## CoSb2O3Br2 [No. 2]
r2SCAN+U+rVV10 results
formation energy: -1.23 eV/atom

## TmWO4Cl [P-1]
r2SCAN results
highest phonon frequency: 1019 cm-1
highest longitudinal phonon frequency at gamma: 1011 cm-1
mean phonon frequency: 334 cm-1
Debye temperature of the mean phonon frequency: 642 K
widest phonon gap: 301 cm-1
zero point energy: 62.2 meV/atom